Computed values

| crystal | space group | system | method | result |
|---|---|---|---|---|
| tetragonal Hf₄Ir₃Cu | I4/mmm, no. 139 | nickel replacing iridium (8-fold site), on 1 of 12 sublattice sites | DFT (PBEsol) | substitution energy E_sub 1.1 eV |
| orthorhombic Ca₂PtP (0 1 0) | Amm2, no. 38 | d_slab = 6.4 Å | HISS | DOS within ~0.2 eV of E_F 0.456 states/eV per atom |
| monoclinic Ni₄ZnAl (1 0 0) | C2/m, no. 12 | d_slab = 15.3 Å | DFT (PBEsol) | surface energy per unit area 2.5 J/m² |
| Ru4IrCo5 | P3m1 | Cu substituting for Co (site 1 of 5), 20% Cu | DFT (PBEsol) | cell length a 2.634 Å; unit-cell parameter c 20.47 Å; avg. dopant–NN distance (12 neighbors) 2.607 Å; atomic volume change ΔΩ/Ω_0 1.083 % |
| monoclinic K₂VBr₆ | C2/m, no. 12 | - | r2SCAN+D3(BJ)-ATM | volume 30 Å^3/atom |
| trigonal CoAuAgSn₂ (112̄0) | P3m1, no. 156 | d_slab = 4.3 Å | DFT-LDA | magnetic moment 0.1 Bohr magnetons per atom |
| tetragonal SrZnAsF (1 0 0) | P4/nmm, no. 129 | d_slab = 8.1 Å | DFT-LDA | valence band maximum below the vacuum level 3.8 eV |
| tetragonal Pd₃Se (1 1 0) | I4̄, no. 82 | d_slab = 14.3 Å | PET-OMAD-S (machine-learned potential) | surface energy per unit area 1.3 J/m² |